DLPNO-CCSD(T)/CBS//B3LYP-D4 plus ωB97M-V/SMD solvation run on aqueous Si(OH)F2-OSiH3 + HF reaction (Si–O cleavage, SiO2 cluster model), cluster-continuum, 1 added explicit waters, etchant at 1 M, addition–elimination via an adduct (remark: this method missed its lab check; the change with temperature is unreliable) finished: log10 of the Eyring rate constant per bond (s⁻¹) at 80 °C and 1 M etchant = 2.8
ωB97M-V/C-PCM//B3LYP-D4 run on F⁻ attack on a Sn(OH)F2-OSn(OH)3 cluster representing SnO2 with Sn–O bond rupture in aqueous medium, with 3 extra explicit water molecules and 1 M etchant, route where the new group first attaches to the metal (remark: this method missed its lab check; the change with temperature is unreliable; the metal has fewer neighbors than in many solids, so may react far more easily than its film; the metal may hold too few waters; ωB97M-V's barriers on metals are below measured ones; forms with a further bridge, which can be much lower, were left out) finished: log10 of the Eyring rate constant per bond (s⁻¹) at 80 °C and 1 M etchant = 2.2
PBE0-D3(BJ)/SMD//B3LYP-D4 run on reaction of Si(CH3)2(NH2)–NHSiH3 (model compound for SiCN) with H3PO4 and the H3O⁺ ion that cleaves the Si–N linkage in water, associative mechanism, 3 additional explicit waters, preformed etchant complex at 1 mol/L (remark: this method missed its lab check; the change with temperature is unreliable; the vibrations don't confirm a saddle; ωB97M-V's Si-N barriers are far below those from measured etch rates) finished: log10 of the Eyring rate constant per bond (s⁻¹) at 80 °C and 1 M preassociated etchant = 8.8, log10 of the Eyring rate constant per bond (s⁻¹) at 160 °C and 1 M preassociated etchant = 9.6
DLPNO-CCSD(T)/CBS//B3LYP-D4 plus ωB97M-V/SMD solvation run on cleavage of the Si-N bond in Si(OH)3-NHSiH3 (a Si3N4 model cluster) by aqueous F⁻, associative pathway, 2 additional explicit waters, etchant concentration 1 mol/L (remark: this method missed its lab check; the change with temperature is unreliable; ωB97M-V's Si-N barriers are far below those from measured etch rates) finished: log10 of the Eyring rate constant per bond (s⁻¹) at 80 °C and 1 M etchant = 3.6
LC-ωPBE-D3(BJ)/SMD//B3LYP-D4 run on reaction in which H2O2 in water oxidizes the aluminum–phosphorus bond of the AlP model cluster AlCl2(H2O)-PH2, stepwise oxidation mechanism, 3 additional explicit waters, etchant concentration 1 mol/L (remark: this method missed its lab check; the change with temperature is unreliable; the metal has fewer neighbors than in many solids, so may react far more easily than its film; the metal may hold too few waters; ωB97M-V's barriers on metals are below measured ones) finished: log10 of the Eyring rate constant per bond (s⁻¹) at 80 °C and 1 M etchant = -3.1
r2SCAN-D4/SMD//B3LYP-D4 run on H3PO4-assisted aqueous reaction of H2O with the ring cluster Si(NH2)2NH(SiH2NH) (a model of silicon nitride) that breaks the Si–N bond of Si(NH2)2-NH, associative pathway, 3 additional explicit waters, etchant concentration 1 mol/L (remark: this method missed its lab check; the change with temperature is unreliable; ωB97M-V's Si-N barriers are far below those from measured etch rates) finished: log10 of the Eyring rate constant per bond (s⁻¹) at 80 °C and 1 M etchant = 10.9, log10 of the Eyring rate constant per bond (s⁻¹) at 160 °C and 1 M etchant = 9.4
r2SCAN-D4/SMD//B3LYP-D4 run on the aqueous cleavage of the Hf-O bond of HfF3-OSi(OH)3 (a cluster model of a silicate of Hf) by HF with H3O⁺, 3 further explicit waters, etchant at 1 mol/L, its parts already together, a path on which the metal first binds the new group (remark: this method missed its lab check; the change with temperature is unreliable; B3LYP-D4 and ωB97M-V disagree, so the saddle may be misplaced; the metal has fewer neighbors than in many solids, so may react far more easily than its film; the metal may hold too few waters; ωB97M-V's barriers on metals are below measured ones; forms with a further bridge, which can be much lower, were left out) finished: log10 of the Eyring rate constant per bond (s⁻¹) at 80 °C and 1 M preassociated etchant = 8.0